With HSE06, we obtain for ordered PbS$_{0.75}$Se$_{0.25}$(100) (space group Pmmn) (4.2 Å film) a calculated band gap of 2.30 eV.

With HISS, we obtain for a (010) film of Pd6AuZn2 (about 11 Å thick ({001} on the underlying tetragonal axes), with Ni for the outermost Pd) a calculated band gap of 0.00 eV.